MACE-MPA-0 (machine-learned potential) run on ordered Hg0.25Zn0.75S in Pm, P(S) defect (site 3 of 4), 1 in every 16 substituted finished: substitution energy = 1.4 eV
SevenNet-l3i5 (machine-learned potential) run on ScMnPd6 in P4/mmm, Ti substituting for Mn, 1 in 4 finished: substitution energy = -1.7 eV
r2SCAN run on trititanium aluminide in P6_3/mmc, Zn(Ti) defect, 1 in every 18 substituted finished: substitution energy = 0.3 eV
r²SCAN+D3(BJ) run on dimagnesium carbide in Fm-3m, Nb(Mg) defect, 1 in every 32 substituted (remark: doubtful: it includes the strain energy of another functional's geometry) finished: substitution energy = 2.1 eV
rVV10 run on orthorhombic germanium selenide, C(Se) defect, 1 in every 16 substituted finished: substitution energy = 3.8 eV
optPBE-vdW run on hexagonal lanthanum oxide, vanadium on the lanthanum site, 1 in every 18 substituted finished: substitution energy = 4.1 eV
r2SCAN run on Ta3Nb5As3P5 in P1, Ge substituting for P (next to 6 Nb), 1 in 10 finished: substitution energy = 1.9 eV
PET-OMAD-S (machine-learned potential) run on BaNi3 in P63/mmc, Sr substituting for Ba, 1 in 8 finished: substitution energy = -0.1 eV
OFR2 run on Y5Si3 in Fmmm, Ge(Si) defect (10-fold site), 1 in every 12 substituted (remark: doubtful: it includes the strain energy of another functional's geometry) finished: substitution energy = -0.4 eV
r2SCAN run on Pt3Cu2 in P-3m1, Li(Cu) defect, 1 in every 14 substituted finished: substitution energy = -1.0 eV
SevenNet-l3i5 (machine-learned potential) run on CuCd2GaS4 in Cm, Sn(Ga) defect, 1 in every 4 substituted finished: substitution energy = 0.9 eV
HSE06 run on scandium aluminate perovskite in Pnma, Cd(Sc) defect, 1 in every 8 substituted (remark: doubtful: it includes the strain energy of another functional's geometry) finished: substitution energy = 9.3 eV
r²SCAN+D3(BJ)-ATM run on ordered Ba2SeI0.5Br0.5 in P2/m, Te(Se) defect (site 2 of 2), 1 in every 8 substituted finished: substitution energy = 0.8 eV
N12 run on NbRh in P4/mmm, Ag substituting for Rh, 1 in 16 (remark: doubtful: it includes the strain energy of another functional's geometry) finished: substitution energy = 1.4 eV
r2SCAN run on AuCuIn in I4mm, Zn(Cu) defect, 1 in every 9 substituted finished: substitution energy = -0.1 eV
SCAN+rVV10 run on rhombohedral Bi in R-3m, As substituting for Bi, 1 in 32 (remark: doubtful: it includes the strain energy of another functional's geometry) finished: substitution energy = 0.2 eV
r2SCAN run on BC8 silicon, C(Si) defect, 1 in every 64 substituted finished: substitution energy = 1.5 eV
HSE06 run on MnGaGe in P4/nmm, Co(Mn) defect, 1 in every 8 substituted (remark: doubtful: it includes the strain energy of another functional's geometry) finished: substitution energy = -0.2 eV
BLYP+D3(BJ) run on InGa6P7 in P1, Zn(Ga) defect (site 2 of 3), 1 in every 12 substituted (remark: doubtful: it includes the strain energy of another functional's geometry) finished: substitution energy = 1.1 eV
PET-OMAD-S (machine-learned potential) run on InGa5P4As2 in C222, Si(As) defect, 1 in every 4 substituted finished: substitution energy = 1.2 eV
PET-MAD-S 1.6 (machine-learned potential) run on LaPt2PdSi2 in C2/m, Ir substituting for Pt, 1 in 8 finished: substitution energy = 0.3 eV
r2SCAN run on Ag3Cu3Sn2 in P4mm, Al substituting for Sn (next to 4 Ag and 8 Cu), 1 in 8 finished: substitution energy = -0.6 eV
r2SCAN run on ordered In0.5Ga0.5P0.5As0.5 in P2, Cd(In) defect (site 1 of 2), 1 in every 6 substituted finished: substitution energy = 1.0 eV
TM run on indium bismuthide in P4/nmm, Ge(In) defect, 1 in every 16 substituted (remark: doubtful: it includes the strain energy of another functional's geometry) finished: substitution energy = 0.4 eV
vdW-DF-cx run on AgAlO2 in P63/mmc, S substituting for O, 1 in 16 (remark: doubtful: it includes the strain energy of another functional's geometry) finished: substitution energy = 3.8 eV
GAM run on AgHg2InTe4 in I-42m, Sb(Te) defect, 1 in every 16 substituted (remark: doubtful: it includes the strain energy of another functional's geometry) finished: substitution energy = 1.1 eV
LDA run on Ti2NbSn in P4_2/mmc, As(Sn) defect, 1 in every 8 substituted (remark: doubtful: it includes the strain energy of another functional's geometry) finished: substitution energy = -0.8 eV
r²SCAN+SOC run on TiNbMoGa in P4mm, Ge(Ga) defect, 1 in every 8 substituted finished: substitution energy = -0.1 eV
HSE06 run on LaY2In9 in P4/mmm, Zr(Y) defect, 1 in every 4 substituted finished: substitution energy = 1.0 eV
r²SCAN+rVV10 run on chalcopyrite copper gallium sulfide in I-42d, Sn(Cu) defect, 1 in every 8 substituted (remark: doubtful: it includes the strain energy of another functional's geometry) finished: substitution energy = 3.1 eV
mBEEF run on CuAu-type NbIr, Sc(Ir) defect, 1 in every 16 substituted (remark: doubtful: it includes the strain energy of another functional's geometry) finished: substitution energy = 1.4 eV
vdW-DF-C09 run on laurionite-type BaHOI, Ca(Ba) defect, 1 in every 8 substituted (remark: doubtful: it includes the strain energy of another functional's geometry) finished: substitution energy = 0.4 eV